## β-phase Ga2O3 (010) facet with a hydroxyl layer of 5.8 terminally bound and 5.8 bridge-bonded OH per nm², C atom (bonded to 3 H and O) of intact adsorbed MeOH, coverage 0.73 per nm²
PBEsol ΔSCF on r²SCAN+rVV10 geometries results
remark: its lab check passed, but had no case like this
BE(C 1s) relative to E_vac of the surface prior to adsorption (single-line experimental calibration): 291.78 eV

## OH-terminated MgO(111) with a bridging OH density of 13.1 nm⁻², C atom (bonded to 3 H and In; one of 3 alike) of intact adsorbed InMe3, coverage 1.09 per nm²
PBEsol ΔSCF on r²SCAN+rVV10 geometries results
remark: its lab check passed, but had no case like this
BE(C 1s) relative to E_vac of the surface prior to adsorption (single-line experimental calibration): 287.00 eV

## bare Cu(111) surface, C atom (bonded to 3 H and N; one of 8 alike) of intact adsorbed Ti(NMe2)4, coverage 0.67 per nm²
r²SCAN ΔSCF on r²SCAN+rVV10 geometries results
remark: its lab check passed, but had no case like this
BE(C 1s) relative to the Fermi edge with single-line experimental calibration: 285.69 eV

## bare (10-10) face of beta-Si3N4, C atom (in a molecule with no bond to the surface; bonded to 3 H and Ga; C-Ga 1.92 Å) of intact adsorbed GaMe3, coverage 0.76 per nm²
HSE06 ΔSCF on r²SCAN+rVV10 geometries results
remark: its lab check passed, but had no case like this; partly dissociated, with a bond stretched by over 18%; at best metastable, as a reacted form is lower; less sure, as electrons probably drifted into a level that the hole pulls down; a charge-transfer final state, so the main line may lie higher
BE(C 1s) relative to E_vac of the surface prior to adsorption (single-line experimental calibration): 292.03 eV

## hydroxylated α-cristobalite SiO2(101) (single silanols, 4.9 OH/nm²), C atom (in C8H23N4Ta; bonded to 3 H and N; one of 7 alike) of the adsorbed product of the step O-Ta(NMe2)4* + H → O-Ta(NMe2)3(NMeCH2)* + H2 (earlier: Ta(NMe2)5 binds at O-H and loses NMe2 as HNMe2), coverage 0.61 per nm²
PBEsol ΔSCF on r²SCAN+rVV10 geometries results
remark: its lab check passed, but had no case like this; the product may have lower forms
BE(C 1s) relative to E_vac of the surface prior to adsorption (single-line experimental calibration): 290.91 eV

## hydroxylated α-Al2O3(0001), with 15.3 bridging OH per nm², C atom (in a molecule with no bond to the surface; bonded to 2 C; one of 2 alike) of intact adsorbed 3-hexyne, coverage 0.73 per nm²
HSE06 ΔSCF on r²SCAN+rVV10 geometries results
BE(C 1s) relative to E_vac of the surface prior to adsorption (single-line experimental calibration): 289.20 eV

## uncovered, distorted (100) face of TaN in its cubic phase, C atom (bonded to N and 3 C; one of 2 alike) of intact adsorbed W(NtBu)2(NMe2)2, coverage 0.65 per nm²
PBEsol ΔSCF on r²SCAN+rVV10 geometries results
remark: its lab check passed, but had no case like this; the thin slab distorts; the surface is metastable, as it has a lower form; the slab is probably too thin, so it may be 0.4 eV off; at best metastable, as a reacted form is lower; a bond of the surface opens; the hole is probably overscreened in this small cell; a charge-transfer final state, so the main line may lie higher
BE(C 1s) relative to the Fermi edge with single-line experimental calibration: 286.82 eV

## Ru(0001), with a quarter layer of O in hcp hollows (2×2), C atom (bonded to 3 H and C; C-C 1.53 Å) of intact adsorbed ZnEt2, coverage 0.57 per nm²
RPBE ΔSCF on r²SCAN+rVV10 geometries results
remark: its lab check passed, but had no case like this; at best metastable, as a reacted form is lower
BE(C 1s) relative to the Fermi edge with single-line experimental calibration: 284.17 eV